First-principles data

According to LAK + Boltzmann transport, fcc Ir(110) slab with one C adsorbate atom per surface supercell (surface area per cell: 125 Å²) (remark: the same calculation in r2SCAN missed its lab check) has a diffuseness 1 - p of electron scattering (share of drift momentum lost, 0 if specular) of 0.618, an added resistivity times thickness per surface of a thick film (averaged over current directions) of 4.38 μΩ cm nm, an added resistivity times thickness per surface of a thick film (current along [1-10]) of 3.40 μΩ cm nm, an added resistivity times thickness per surface of a thick film (current along [001]) of 5.37 μΩ cm nm, a diffuse-scattering cross-section per defect of 16.9 Å² and a rise in resistivity times thickness over the clean surface's, scaled to one defect per nm² of 1.19 μΩ cm nm.